[B2GP-PLYP-D3(BJ)//ωB97X-D3(BJ)] gas-phase dissociation PPhCl2 → PPhCl + Cl (remark: not checked against measurements): bond strength (BDE, 0 K) = 3.29 eV
[PBE0-D3(BJ)//ωB97X-D3(BJ)] gas-phase dissociation SnMe(NH2) → SnMe + NH2 (remark: not checked against measurements): bond strength (BDE, 0 K) = 3.15 eV